F-terminated m-HfO2(-111) (18.3 F nm⁻²), reaction Hf* + 4 F* + 2 NH3(g) → Hf vacancy + HfF4(NH3)2(g) at a top Hf atom (originally bonded to already come out onto the surface, 6.3 Å from its site, and has 6 F), after surface restructuring, in a cell of 1.31 nm² / HSE06-D3(BJ)//r2SCAN+rVV10 (remark: not checked against measurements; the surface has many rebuilt forms, and lower ones may exist; the surface is metastable, as it has a lower form) / overall ΔE per removed atom 0.74 eV
LiF (100) surface, reaction Li* + F* + CH3OH(g) → Li vacancy + Li(OCH3)(g) + HF(g) at a top Li atom (originally bonded to 5 F), 1.18 nm² surface cell / RPBE//r2SCAN+rVV10 (remark: r2SCAN+rVV10 missed its lab check on which materials etch) / overall ΔE per removed atom 3.97 eV
LaF3 (0001) surface, reaction La* + 3 F* + SiH4(g) → La vacancy + LaHF2(g) + SiH3F(g) at a top La atom (originally bonded to 9 F), 1.33 nm² surface cell / HSE06-D3(BJ)//r2SCAN+rVV10 (remark: r2SCAN+rVV10 missed its lab check on which materials etch) / overall ΔE per removed atom 7.20 eV
amorphous Al2O3 with 7.2 F per nm², reaction Al* + 3 F* + 3 HBr(g) → Al vacancy + AlBr3(g) + 3 HF(g) at a top Al atom (originally bonded to 2 O and 2 F), 1.11 nm² cell / rev-vdW-DF2//r2SCAN+rVV10 (remark: r2SCAN+rVV10 missed its lab check on which materials etch; one patch of a glass that a learned potential made; the surface is metastable, as it has a lower form) / overall ΔE per removed atom 3.49 eV
bare hexagonal La2O3(0001), reaction La* + 3 Hacac(g) → La vacancy holding 3 H + La(acac)3(g) at a top La atom (originally bonded to 6 O), 1.20 nm² cell / HSE06-D3(BJ)//r2SCAN+rVV10 (remark: r2SCAN+rVV10 missed its lab check on which materials etch) / overall ΔE per removed atom -1.73 eV
(100) face of β-ZrF4, reaction Zr* + 4 F* + Zn(C2H5)2(g) → Zr vacancy + ZrF3(C2H5)(g) + ZnF(C2H5)(g) at a top Zr atom (originally bonded to 6 F), 1.54 nm² surface cell / RPBE//r2SCAN+rVV10 (remark: r2SCAN+rVV10 missed its lab check on which materials etch) / overall ΔE per removed atom 1.79 eV
bulk crystalline In2O3 (space group Ia-3), etch reaction 1/2 In2O3(s) + 3 HCl(g) + DME(g) → InCl3(DME)(g) + 1.5 H2O(g) (DME = 1,2-dimethoxyethane) / HSE06-D3(BJ)//r2SCAN+rVV10 (remark: only r2SCAN+rVV10 has a lab check's verdict; the last uptake includes an O atom's return to its site) / overall ΔE per removed atom -1.45 eV
HfF4 in the amorphous phase, reaction Hf* + 4 F* + HNMe2(g) → Hf vacancy + HfF3(NMe2)(g) + HF(g) at a top Hf atom (originally bonded to 6 F), 1.39 nm² surface cell / rev-vdW-DF2//r2SCAN+rVV10 (remark: r2SCAN+rVV10 missed its lab check on which materials etch; one site of one small amorphous model) / overall ΔE per removed atom 3.28 eV
F-terminated wurtzite ZnO(10-10) with 11.9 F/nm², reaction Zn* + 2 F* + 2 SiH4(g) → Zn vacancy + ZnH2(g) + 2 SiH3F(g) at a top Zn atom (originally bonded to 4 F and 1 O), 1.34 nm² surface cell / r2SCAN+rVV10 (remark: this method missed its lab check on which materials etch; the surface is metastable, as it has a lower form) / overall ΔE per removed atom 1.50 eV
fluorinated bixbyite Y2O3(111) with 3.1 F/nm², reaction Y* + 3 F* + 3 SiCl4(g) → Y vacancy + YCl3(g) + 3 SiFCl3(g) at a top Y atom (originally bonded to 3 O and 3 F), 1.94 nm² surface cell / r2SCAN+rVV10 (remark: this method missed its lab check on which materials etch) / overall ΔE per removed atom 7.23 eV
CoCl2 (10-14) surface, reaction Co* + 2 Cl* + THF(g) → Co vacancy + CoCl2(THF)(g) at a top Co atom (originally bonded to 5 Cl), 1.49 nm² surface cell / RPBE//r2SCAN+rVV10 (remark: not checked against measurements) / overall ΔE per removed atom 0.34 eV
bulk crystalline YF3 (space group Pnma), etch reaction YF3(s) + 3 H2(g) → YH3(g) + 3 HF(g) / rev-vdW-DF2//r2SCAN+rVV10 (remark: only r2SCAN+rVV10 has a lab check's verdict) / overall ΔE per removed atom 11.52 eV